| formula | space group | case | theory | remark | result |
|---|---|---|---|---|---|
| MnSO3·3H2O | P21/c | (10-1) surface, ending in H (out of OH) over OH, OH, S, O (out of OH), H, O, Mn, OH2, O, O, OH2, Mn, O, H, OH, S, OH, OH, OH, OH, S, OH and H, from the bulk band edges | r2SCAN+U+rVV10 | - | electron affinity 1.0 eV |
| Cl₂IrP | P3m1 | - | r2SCAN+rVV10 | - | area-normalized exfoliation energy 16.9 meV/Å^2; E_exf 44 meV per atom; vacuum level difference between the two sides of the monolayer 0.41 eV |
| Cl₄ErH₂Pr | P-6m2 | Mg_{Er} center, in equilibrium with the competing phases the host would decompose into | r2SCAN+rVV10 with HSE06 band edges | - | formation energy at the VBM for charge state +1 1.01 eV; formation energy at the VBM for charge state -1 5.46 eV |
| RbNiBr₃ (rubidium nickel tribromide) | P6₃/mmc | (10-10) facet, RbBr termination above 2 Br, from the bulk band edges | r2SCAN+U+rVV10 | - | ionisation energy 5.9 eV |
| Mg3Au2Sn | P4/mmm | (100) surface, ending in half a plane of Au2Sn over 3 Mg | r2SCAN | - | mean in-plane tensile surface stress 0.9 N/m |
| Sc₂Te₃ (scandium(III) telluride) | Fddd | Mg_{Sc} center, Wyckoff site 16g, x = 0.12, y = 0.12, z = 0.37 | DD-RSH-CAM | - | acceptor ionization energy (0/-1) 0.00 eV; charge-state transition level (0/-1) under the CBM 0.68 eV |
| CaP | P-62m | C on P's site, site 2e at 0 0 0.3 | r2SCAN with HSE06 band edges | - | photoluminescence linewidth at 300 K for recombination of a valence-band hole with the defect in charge state -1 0.34 eV |
| barium indium ruthenium oxide Ba₂InRuO₆ | Fm-3m | (100) facet, InRuO₄ termination above O, from the bulk band edges | HSE06 | - | electron affinity 3.9 eV |
| K2Cu(CO3)2 | Fdd2 | (100) surface, ending in O over KCO, O and Cu, from the bulk band edges | HSE06 | - | ionisation energy 6.7 eV |
| AsBe₂Ge₂P₃ | C2 | V_{P} center, site multiplicity 2, Wyckoff letter b, coordinates 0, 0.78, 0.5 | HSE06 | - | charge-state transition level (+1/0) referenced to the VBM 0.64 eV; donor ionization energy (+1/0) 0.84 eV; acceptor ionization energy (0/-1) 0.99 eV; charge-state transition level (0/-1) under the CBM 0.49 eV |
| MgZnO2 | Pna21 | (110) surface, ending in ZnO over ZnO, from the bulk band edges | r2SCAN | - | ionisation energy 6.8 eV |
| europium gold silicide EuAu₂Si₂ | I4/mmm | (103) facet, Au termination above Si | r2SCAN | - | mean in-plane tensile surface stress 0.3 N/m |
| beta-Si3N4 | P63/m | B on Si's site next to B on Si's site | r2SCAN | the host may rearrange around B_Si–B_Si(0) | acceptor ionization energy (0/-1) 0.73 eV |
| (0001) 6H-Ba₃O₉Ru₂Y surface | - | a half layer of Y termination above 3 O | r2SCAN | - | on-site magnetic moment μ of the outermost Ru atoms 1.18 Bohr magnetons |
| AsCa₃Cl₃ | Pm-3m | Asᵢ center | HSE06 | - | charge-state transition level (+1/-1) referenced to the VBM 0.61 eV; charge-state transition level (+1/-1) under the CBM 2.12 eV; charge-state transition level (-1/-2) referenced to the VBM 2.12 eV; charge-state transition level (-1/-2) under the CBM 0.61 eV; charge-state transition level (-2/-3) referenced to the VBM 2.25 eV; charge-state transition level (-2/-3) under the CBM 0.48 eV |
| Bi₂O₁₀Se₃ | C2/c | V_{O}⁰ center, at (0.09, 0.01, 0.3), Wyckoff 8f, μ_O at the O-rich limit | r2SCAN | - | unrelaxed defect formation energy 1.70 eV; change in total magnetic moment 0.0 Bohr magnetons |
| Ba2IrPtZn6 | Fm-3m | (100) surface, ending in half a plane of Ba2Zn2 over IrPtZn4 | r2SCAN | - | γ_surf 1.0 J/m2 |
| magnesium zinc oxide Mg₃ZnO₄ | Cmmm | Al_{Zn} center, under the most favorable growth conditions for the defect | r2SCAN with HSE06 band edges | - | formation energy (E_F = E_g/2) -0.20 eV |
| zinc-blende InP | F-43m | Se on P's site next to interstitial H | r2SCAN | - | charge-state transition level (+2/0) referenced to the VBM 0.55 eV |
| thallium indium sulfide Tl₃InS₂ | C2/m | - | r2SCAN+rVV10 | - | closest In–S contact distance 2.67 Å; closest Tl–S contact distance 2.87 Å |
| barium yttrium oxide Ba₂Y₂O₅ | C2/m | (010) facet, Ba₂Y₂O₅ termination above Ba₂Y₂O₅ | r2SCAN | - | height of occupied surface states above the valence-band maximum (VBM) 0.16 eV; lowest empty surface level below the bottom of the conduction band 0.31 eV; mean in-plane tensile surface stress 1.2 N/m |
| MgMo3S4 | P-1 | (100) surface, ending in Mg over S | r2SCAN | - | mean in-plane tensile surface stress -1.7 N/m |
| rock-salt cadmium sulfide | Fm-3m | V_{S} center | r2SCAN with HSE06 band edges | further charges may be stable | charge-state transition level (+2/+1) referenced to the VBM 1.22 eV; charge-state transition level (+2/+1) under the CBM 0.02 eV; charge-state transition level (+1/0) referenced to the VBM 1.23 eV; donor ionization energy (+1/0) 0.00 eV |
| CCl₂N₂Sr₂ | C2/m | V_{Cl} center | DD-RSH-CAM | further charges may be stable | charge-state transition level (+1/0) referenced to the VBM 4.89 eV; donor ionization energy (+1/0) 2.23 eV; acceptor ionization energy (0/-1) 5.90 eV; charge-state transition level (0/-1) under the CBM 1.22 eV |
| Fe2ScF9 | P-3m1 | (10-10) surface, ending in half a plane of F over FeF, 2 F and ScF | r2SCAN+U | - | on-site magnetic moment μ of the outermost Fe atoms 3.78 Bohr magnetons |
| indium gallium phosphide In₃GaP₄ | P-43m | (210) facet, a half layer of InGa termination above P | r2SCAN | - | γ_surf 1.0 J/m2 |
| Rb2Li14Pb3O14 | #71 | Li on the Rb site, Δμ at the growth limit of lowest defect ΔHf | r2SCAN with HSE06 band edges | - | formation energy at the VBM for charge state 0 0.72 eV |
| lanthanum gallium nitride La₂GaN₃ | C2/c | Nᵢ center | r2SCAN with HSE06 band edges | further charges may be stable | number of unpaired spins in charge state +3 0.00; number of unpaired spins in charge state +1 2; number of unpaired spins in charge state -1 0.00; number of unpaired spins in charge state -3 0.00 |
| La-Zn-Sn compound LaZnSn | P6₃/mmc | (0001) facet, a half layer of La termination above Sn | r2SCAN | - | displacement of surface lanthanum atoms away from the middle of the slab -0.45 Å |
| (010) Ge₄SeTe₃ surface | P2/c | Te termination above Se, from the bulk band edges | HSE06 | - | ionisation energy 4.6 eV |
| Mn-Sn compound Mn₃Sn₂ | Pnma | dilute limit of Y doping | r2SCAN | it replaces Mn; with a chemical potential of -0.1 eV for the replaced atom | solution energy relative to the elemental solute -0.07 eV |
| lanthanum nickel arsenide LaNi₂As₂ | P4/nmm | (112) facet, NiAs termination above La₂Ni₂As₂ | r2SCAN | - | workfunction 3.9 eV |